Computed values

r2SCAN+D3(BJ) run on monoclinic SbAs₃Se₈ [Cm, monoclinic] finished: hole effective mass (harmonic mean over directions) = 0.268 mₑ, mixing energy relative to AsSe₂ and SbSe₂ in the C2/m structure = 7.471 meV per atom
MS0 run on trigonal HfMo₂O₈ (hafnium molybdate) [P3̄m1, trigonal], freestanding sheet, 1-layer (remark: doubtful) finished: hole effective mass (harmonic mean over directions) = 5.781 mₑ
DFT-r2SCAN run on orthorhombic Ag₂SiSe₃ [Cmc2₁, orthorhombic] finished: hole effective mass (harmonic mean over directions) = 0.751 mₑ
WC run on Pb2Cd6Se4Te3S [Fmm2] finished: hole effective mass (harmonic mean over directions) = 1.722 mₑ
DFT-PBEsol run on orthorhombic Mg₂Cd₃S₄Se [Imm2, orthorhombic] finished: hole effective mass (harmonic mean over directions) = 0.436 mₑ, GH = 17.04 GPa, polycrystalline Young's modulus (Hill) = 46.51 GPa, νH = 0.365, aggregate compressional wave velocity VP = 4.465 km s⁻¹
PBEsol+D3(BJ) run on monoclinic In₇GaSe₅S₃ [Pm, monoclinic], freestanding sheet, 1-layer finished: hole effective mass (harmonic mean over directions) = 4.015 mₑ
DFT-PBEsol run on orthorhombic GaB₂P₃ [Imm2, orthorhombic] finished: hole effective mass (harmonic mean over directions) = 0.276 mₑ, GH = 104.1 GPa, polycrystalline Young's modulus (Hill) = 247.6 GPa, νH = 0.190, hardness (Vickers, empirical estimate) = 15.71 GPa
r2SCAN+D3(BJ) run on orthorhombic Se (elemental selenium) [C222₁, orthorhombic] (remark: doubtful: it relaxed to a cell whose proportions differ from the given one's by over 8%) finished: hole effective mass (harmonic mean over directions) = 1.060 mₑ [measured: Se (trigonal, P3121): hole mass = 1.4 m_e (density-of-states)]
DFT-PBEsol run on rhombohedral Y₂ScAlO₆ [R3̄, rhombohedral] finished: hole effective mass (harmonic mean over directions) = 0.974 mₑ, GH = 79.84 GPa, polycrystalline Young's modulus (Hill) = 204.5 GPa, elastic stiffness coefficient c11 = 337.6 GPa, elastic stiffness coefficient c12 = 139.1 GPa
rev-vdW-DF2 run on monoclinic WO₃ (tungstia) [P2₁/m, monoclinic] finished: hole effective mass (harmonic mean over directions) = 1.754 mₑ
DFT-HSE06 run on rhombohedral K₂NaYCl₆ [R3̄, rhombohedral] (remark: doubtful) finished: hole effective mass (harmonic mean over directions) = 4.719 mₑ
DFT-r2SCAN run on rhombohedral Ir₄Sb₃AsS₄ [R3, rhombohedral] finished: hole effective mass (harmonic mean over directions) = 0.485 mₑ, mixing energy relative to IrSbS and IrAsS in the P213 structure = 23.93 meV per atom
DFT-r2SCAN run on orthorhombic In₂SnTeO₈ [Cmmm, orthorhombic] finished: hole effective mass (harmonic mean over directions) = 1.565 mₑ
DFT-r2SCAN run on tetragonal Cs₂InBr₅ [I4mm, tetragonal] (remark: doubtful) finished: hole effective mass (harmonic mean over directions) = 1.994 mₑ
MS0 run on tetragonal BeZnS₂ [I4̄2d, tetragonal] finished: hole effective mass (harmonic mean over directions) = 0.702 mₑ
DFT (LDA) run on rhombohedral MgBi₂Te₄ [R3̄m, rhombohedral], freestanding sheet, 1-layer finished: hole effective mass (harmonic mean over directions) = 0.427 mₑ
r2SCAN+D3(BJ) run on ZrW2O8 [P-3m1] (remark: doubtful) finished: hole effective mass (harmonic mean over directions) = 3.393 mₑ
DFT-HSE06 run on monoclinic La₂TaNbO₈ [C2, monoclinic] (remark: doubtful) finished: hole effective mass (harmonic mean over directions) = 1.798 mₑ
DFT-r2SCAN run on ThOHCl [R-3m] finished: hole effective mass (harmonic mean over directions) = 0.938 mₑ
DFT-PBEsol run on tetragonal Na₂LiPSe₄ [I4̄, tetragonal] finished: hole effective mass (harmonic mean over directions) = 0.872 mₑ
DFT-PBEsol run on ZrGeO4 [I41/amd] finished: hole effective mass (harmonic mean over directions) = 2.345 mₑ
DFT-PBEsol run on monoclinic RbAgAu₂Se₂ [C2/m, monoclinic] finished: hole effective mass (harmonic mean over directions) = 0.400 mₑ, GH = 7.74 GPa, polycrystalline Young's modulus (Hill) = 19.75 GPa, ω_max(Γ) of the simulation cell = 253.9 cm^-1, mixing energy relative to RbAg₃Se₂ and RbAu₃Se₂ in the P3̄m1 structure = -13.62 meV per atom, νH = 0.275
TASK run on orthorhombic FrNaS [Cmcm, orthorhombic] (remark: doubtful) finished: hole effective mass (harmonic mean over directions) = 1.443 mₑ
r2SCAN+D3(BJ) run on monoclinic W₄SeS₇ [Cm, monoclinic] finished: hole effective mass (harmonic mean over directions) = 0.667 mₑ, mixing energy relative to WSe₂ and WS₂ in the P63/mmc structure = 2.306 meV per atom